First-principles data

GaSn2Bi [I-42d, No. 122] by r2SCAN => net magnetic moment μ 0.0 μB per atom
La2PtZn [P2_1/m, No. 11] by r2SCAN => net magnetic moment μ 0.0 μB per atom
SrPd2Bi2 [P2_1/m, No. 11] by r2SCAN+rVV10 => net magnetic moment μ 0.0 μB per atom
Er4O4S3 [Amm2] by r2SCAN+rVV10 (remark: 4f moments left out) => net magnetic moment μ 0.0 μB per atom
Y4Pd3Ga [Pmm2] by r2SCAN => net magnetic moment μ 0.0 μB per atom
Mg4CdTe5 [I-4] by r2SCAN+rVV10 => net magnetic moment μ 0.0 μB per atom
BaAlGeF [P4/nmm, No. 129] by r2SCAN => net magnetic moment μ 0.0 μB per atom
Sc2Ti2O7 [P-1, No. 2] by r2SCANh => net magnetic moment μ 0.0 μB per atom
Mg3Ni2O6 [C2/m, No. 12] by r2SCAN => net magnetic moment μ 0.0 μB per atom
1H-CaAlSi [P-6m2] by rev-vdW-DF2 => net magnetic moment μ 0.0 μB per atom
platinum sesquisulfide [Cmmm, No. 65] by r2SCAN+D4 => net magnetic moment μ 0.0 μB per atom
CoSnF6 [R-3, No. 148] by r2SCAN => net magnetic moment μ 0.0 μB per atom
CaGdPd2As2 [P63/mmc] by r2SCAN (remark: the magnetic order is undecided) => net magnetic moment μ 0.0 μB per atom
Bi5Fe2O12 [C2/m, No. 12] by r2SCAN => net magnetic moment μ 0.0 μB per atom
Ga8Te [I4/mmm, No. 139] by r2SCAN => net magnetic moment μ 0.0 μB per atom
TlAc3O6 [Cmc2_1, No. 36] by HSE06 => net magnetic moment μ 0.0 μB per atom
potassium hexafluororuthenate(V) [R-3m, No. 166] by r2SCAN => net magnetic moment μ 0.0 μB per atom
monoclinic double perovskite Sr2InNbO6 by r2SCAN => net magnetic moment μ 0.0 μB per atom
TmTaOs2 [P4/mmm] by r2SCAN (remark: 4f moments left out) => net magnetic moment μ 0.0 μB per atom
GeSbTe3 [R3m, No. 160] by optB86b-vdW => net magnetic moment μ 0.0 μB per atom
LaZn9Al2 [I4_1/amd, No. 141] by r2SCAN => net magnetic moment μ 0.0 μB per atom
PtSnTe [P213] by r2SCAN => net magnetic moment μ 0.0 μB per atom
ScFeB4 [Pbam, No. 55] by r2SCAN => net magnetic moment μ 0.0 μB per atom
HfZrTi2P2 [Pmc21] by r2SCAN (remark: the magnetic order is undecided) => net magnetic moment μ 0.1 μB per atom